Computed values

According to B3PW91, TeSe$_{3}$O (space group P1) (uniaxially strained by +4.5% along [010]) has a calculated band gap of 2.21 eV.